First-principles data

crystal	symmetry	system	method	remark	result
gas-phase formation of Rh(CH2CHCH2)2I and SiH2ICH2CHCH2 from Rh(CH2CHCH2)3 and SiH2I2 via ligand exchange	-	-	ωB97X-D3(BJ)	-	reaction entropy at 298 K and 1 bar 34.0 J/(mol K); zero-point contribution to the reaction enthalpy -1.7 kJ/mol
bare CoSi2(111), ending in a Si-Co-Si trilayer	-	surface Co atom (bonded to H and 7 Si; 0.5 Å below the adsorbate-free surface's top heavy atom) beside reacted HI (split into I (on Co and Si) and H (on Co)), coverage 0.91 per nm²	r2SCAN on r2SCAN+rVV10 geometries	other products may be lower	Bader charge of Co (ground state) -0.90 e; Bader charge of Co (with the core hole, counting its charge) -0.66 e
Ru	P63/mmc	free-standing 0.43 nm thick (0001) film, 2 atomic layers	RPBE on rescaled r2SCAN geometries	not checked against measurements	excess energy over the bulk crystal (0 K) 0.935 eV/atom; excess energy per nominal surface area (0 K) 2.31 J/m²
rhombohedral Sr-Cu-Ga compound SrCu2Ga	R-3m, #166	r2SCAN structure	HSE06 hybrid DFT	-	product ρλ of resistivity and mean free path (constant mean free path, along a) 8.85 ×10⁻¹⁶ Ω m²; product ρλ of resistivity and mean free path (constant mean free path, along c) 42.6 ×10⁻¹⁶ Ω m²; product ρλ of resistivity and mean free path (constant mean free path, from the conductivity's mean over directions) 12.0 ×10⁻¹⁶ Ω m²
amorphous In-Ga oxide (In:Ga = 1:1)	-	In atom (neighbours O at 2.05, 2.09, 2.12 and 2.17 Å; nearest metal Ga at 3.00 Å; 2.14 Å from the defect) with the most spin in its sphere at an O vacancy (charge +1; the missing O was bonded to 3 In and 1 Ga; nearest metals Ga at 2.1 Å, In at 2.1 Å, In at 2.3 Å, In at 2.5 Å and Ga at 3.3 Å)	LAK on r2SCAN geometries	not checked against measurements; a learned potential made the glass; the isotropic part lacks core polarization; this form is never the stable one in HSE06	isotropic ¹¹⁵In hyperfine coupling 2234 MHz; principal ¹¹⁵In hyperfine value (smallest in size) 2151 MHz; principal ¹¹⁵In hyperfine value (middle in size) 2158 MHz; principal ¹¹⁵In hyperfine value (largest in size) 2392 MHz
hydrogenated a-SiCN containing 39 atom % H (Si36N22C28H54 supercell)	-	one Ar atom, at one cell's lowest site, centred 2.86 Å from the nearest atom of the undisturbed glass, closest contact Ar to H 2.88 Å	r2SCAN on r2SCAN+rVV10 geometries	not checked against measurements; the glass is a bond-switching model	solution energy (from the free gas, negative if bound) -0.07 eV
a-Al2O3 (7.2 OH/nm²)	-	reaction [C4H9O3P]H* + Ru(EtCp)2 → [C4H9O3P]Ru(EtCp)* + EtCpH (Ru(EtCp)2 = bis(ethylcyclopentadienyl)ruthenium) at a full inhibitor layer of butylphosphonic acid (bound by BuPO3H2 + OH* → PC4H10O3* + H2O; 5.4 per nm²), less one molecule per cell,, 1.11 nm² cell	r2SCAN+rVV10	one patch of a glass that a learned potential made; the reference layer relaxed to a lower form; the slab has a lower form	reacting H-C distance at the transition state 1.35 Å; reacting Ru-O distance at the transition state 2.21 Å; reacting O-H distance at the transition state 1.28 Å; reacting Ru-C distance at the transition state (shortest of 5) 2.27 Å; reacting Ru-C distance at the transition state (longest of 5) 3.21 Å
ferroelectric o-phase (Pca21) Hf0.5Zr0.5O2 (001) layer between two grounded Ta-terminated TaN (111) contacts	-	8 cation planes thick, ordered alloy, rock-salt TaN strained to fit the film, abrupt single-domain model, polarization counted from cubic fluorite, polarized from bottom to top, with one O moved from the film's outermost layer into the electrode at the bottom interface, one per 79 Å², neutral cell	PBEsol on r2SCAN+rVV10 geometries	not checked against measurements; an electrode reconstructed; the defect is spread over several sites; an unfinished lab check has two electrodes in the wrong order	energy to move that O into the electrode 0.60 eV